DFT (r2SCAN) gives KMgB₄ in P6/mmm (spin-orbit: if heavy) a logarithmic average phonon frequency ω_log in r2SCAN, including any spin-orbit correction of 54.5 meV, a r2SCAN London penetration depth λL in the clean limit, including any SOC correction of 49 nm, a r2SCAN superconducting coherence length in the clean limit, including any spin-orbit correction of 23 nm, a spread of the SC gap Δ(k) over the FS (r2SCAN, incl. any SOC correction) of 168 % and a product λ⟨ω²⟩ of EPC constant and mean square phonon frequency in r2SCAN, with any SOC correction of 2859 meV².